Calculated properties

## β-gallium oxide, Ca_Ga-Cl_O complex, charge +1, spin 1/2, on the O site with 3 Ga at a mean 1.91 Å and the Ga site with 6 O at a mean 2.00 Å, about C1 symmetry, nucleus: Cl with 2 Ga at 2.24 to 2.41 Å and 1 Ca at 2.55 Å, part of the defect, 3.39 Å from the atom with the most spin
DD-PBE0 on HSE06 geometries results
quadrupole coupling eQVzz/h of ³⁵Cl: -20.3 MHz
net spin on the atom (in its Voronoi cell): 0.000 electrons